| Formula | Space group | Case | Functional | Remark | γ<sub>surf</sub> [J/m2] |
|---|---|---|---|---|---|
| ilmenite-type MgGeO3 | R-3 | (10-14) surface | r²SCAN | - | 1.39 |
| As2S9 | C2221 | (001) surface | r2SCAN+rVV10 | perhaps lowered by a distortion | 0.25 |
| HfTi<sub>4</sub>N(21-1) surface | C2/c | - | r²SCAN | - | 2.31 |
| Al<sub>7</sub>BN<sub>8</sub>(001) surface | Cm | - | r2SCAN+rVV10 | - | 2.20 |
| OsTe2 | Pa-3 | (100) surface | r2SCAN+rVV10 | - | 1.32 |
| BaTa2MoO6 | P-62m | (10-11) surface | r²SCAN | - | 1.64 |
| Li13GaNb14O28 | P-3 | (11-20) surface | r²SCAN | - | 1.66 |
| D03 Fe3Co | Fm-3m | (211) surface | r²SCAN | - | 2.79 |
| Cs<sub>16</sub>TlAg<sub>8</sub>Bi<sub>7</sub>Cl<sub>48</sub>(110) surface | Fm-3m | - | r²SCAN | may be polar | 0.23 |
| B2 RuSi(211) surface | - | - | r²SCAN | - | 1.99 |
| TiNiSi-type MnCoGe(100) surface | - | - | r²SCAN | - | 1.56 |
| Cr<sub>2</sub>GeO<sub>6</sub>(010) surface | Pnma | - | r²SCAN | - | 0.67 |
| WFeGe(100) surface | F-43m | non-spin-polarized | r²SCAN | may be polar | 3.17 |
| LiBaF3 | Pm-3m | (100) surface | r²SCAN | - | 0.77 |
| NiIrGa<sub>3</sub>(01-11) surface | P3m1 | non-spin-polarized | r2SCAN+rVV10 | - | 1.50 |
| CdGa<sub>7</sub>Al<sub>7</sub>PbAs<sub>16</sub>(100) surface | C2 | - | r²SCAN | - | 0.72 |